- free-standing (010) slab of monoclinic (P21/c) Hf0.5Zr0.5O2 with 2 cation layers, plane-by-plane Hf/Zr ordering, uncovered surfaces: r2SCAN+rVV10 (remark: not checked against measurements; it may have no barrier to the lower form; only metastable; the k-mesh can miss a band edge) electron affinity (from the bulk band edge, face with the higher vacuum level) 3.44 eV, electron affinity (from the bulk band edge, face with the lower vacuum level) 3.19 eV
- unsupported (100) nanosheet comprising 6 cationic layers of antipolar Pbca-HfO2, hkl in the 10.0 × 5.2 × 5.0 Å cell setting, 2 NH3/26 Å² adsorbed on each face: one-shot HSE06 on r2SCAN+rVV10 orbitals and geometries (remark: not checked against measurements; sensitive to the arrangement of H; the k-mesh can miss a band edge) electron affinity (from the bulk band edge, mean of both faces) -0.03 eV
- unsupported 4-cation-layer ZrO2 (110) slab cleaved from the centrosymmetric orthorhombic Pbcn phase, hkl relative to a 5.0 Å × 5.6 Å × 5.2 Å cell, unpassivated: r2SCAN+rVV10 (remark: not checked against measurements; the Pbcn crystal isn't quite a minimum; it may have no barrier to the lower form; only metastable; the k-mesh can miss a band edge) electron affinity (from the bulk band edge, mean of both faces) 1.52 eV